DFT results

formula	space group	case	method	remark	result
rhombohedral C3S	#160	-1.2% (10-10) biaxial strain	r²SCAN	-	energy relative to the unstrained structure 2.421 meV/atom; mean biaxial stress (tension positive) -2.417 GPa
In2PbCl6	R3	-	HSE	-	calculated energy gap 3.75 eV
CsRbTeF6	#143	-0.5% (0001) biaxial strain	vdW-DF3-opt1	doubtful: it relaxed to a cell whose proportions differ from the given one's by over 8%	V/N 18.3 Å³ per atom
Sc3Se2S2	C2/m	+1% biaxial strain in the (001) plane	HSE	-	lowest optical-branch frequency at the BZ center (negative for an imaginary mode) 101.3 cm^-1
ZrPd6Sb	#123	-	TASK	-	density of states N(E) averaged over approximately E_F ± 0.2 eV 0.436 states/eV per atom
TlTeH	#2	-	rVV10	-	density 6.201 g/cm3; average distance from each atom to its closest neighbor 2.222 angstrom; a-axis lattice constant 4.554 angstrom; b-axis length 4.555 angstrom; unit cell dimension c 9.886 angstrom; mean distance between the thallium site and the 4 closest atoms 2.971 angstrom
BaSr2NiO4	#15	-	LDA+U	-	net magnetization 0.25 μB/atom
GeSn3O8	Pmmm	-	GGA-PBEsol	-	Voigt–Reuss–Hill shear modulus 92.11 GPa; Young's modulus (Voigt–Reuss–Hill average) 239.2 GPa; Poisson's ratio (Hill) 0.299; polycrystalline longitudinal elastic wave velocity v_l 6.935 km s⁻¹; polycrystalline transverse sound velocity 3.716 km s⁻¹; elastic-constant Debye temperature T_D 546.6 K
MgZn4Te2Se3	#8	-	r²SCAN	-	formation energy per atom -0.83 eV per atom
CuAgAl2Se2Te2	P1	-	PET-OMAD-S (machine-learned potential)	-	formation energy per atom -0.41 eV per atom
CaZrP	#129	-	LDA	-	density of states N(E) averaged over approximately E_F ± 0.2 eV 0.354 states/eV per atom
ScNiF6	#148	at a pressure of 3 GPa	r2SCAN+rVV10	-	largest local magnetic moment (spin contribution) 2.249 μB
tetragonal silicon(IV) sulfide	#122	+2.25% [110] uniaxial strain, lateral dimensions fixed	HSE	-	calculated direct gap E_g,dir 4.461 eV
TiRu2	#227	-	GGA-PBEsol	without LO-TO splitting	highest phonon wavenumber at q = 0 (without LO–TO splitting) 330 cm^-1
LiCuHfBr6	#146	+2.25% [1-100]/[0001] shear strain	rVV10	without LO-TO splitting	highest phonon wavenumber at q = 0 (without LO–TO splitting) 241 cm^-1
Zn6SnO8	#225	-	r²SCAN	-	orientationally averaged effective hole mass (harmonic average) 0.832 m_e